Calculated properties

SrRu3Rh3As4 (space group P-6m2) by DFT-PBE => modulus of rigidity 73 GPa, E-modulus 193 GPa
full-Heusler Ni2ZrSn by DFT-r2SCAN => modulus of rigidity 54.1 GPa, E-modulus 146 GPa
Fe2CoNi (space group Fm-3m) by DFT-r2SCAN => modulus of rigidity 48 GPa
RhPtBi4 (space group Cm) by DFT-r2SCAN => modulus of rigidity 13 GPa, E-modulus 35 GPa
Ta2V3Ge (space group P6_3/mmc) by DFT-r2SCAN => modulus of rigidity 71 GPa, E-modulus 189 GPa
Ni2ZnGa2Bi (space group R-3m), spin-unpolarized by DFT-r2SCAN => modulus of rigidity 22 GPa, E-modulus 57 GPa
NiCu2ZnSb2 (space group R3m) by DFT-r2SCAN => modulus of rigidity 29 GPa, E-modulus 79 GPa
CaHfO2(OH)2 (space group Fdd2) by r2SCAN+rVV10 => modulus of rigidity 68 GPa, E-modulus 173 GPa